DFT results

GaN [P63mc], Be on Ga's site at the perfect basal screw dislocation, Burgers vector 1/3⟨11-20⟩, line along ⟨11-20⟩, core structure: shuffle set, in the middle of a six-membered ring, one defect per 12.7 Å of line
functional: r²SCAN
distance from Be to its nearest atom (in the bulk, charge -1): 1.82 Å
Löwdin charge of Be (in the bulk, charge -1): 1.56 e

BAs (boron monoarsenide) [#216], Be interstitial at the As-core 90° Shockley partial dislocation, Burgers vector 1/6⟨112⟩, line along ⟨110⟩, glide plane (111), core structure: glide set, with the double-period reconstruction, one defect per 13.5 Å of line
functional: r²SCAN
distance from Be to its nearest atom (in the bulk, charge +2): 2.07 Å
Löwdin charge of Be (in the bulk, charge +2): 1.60 e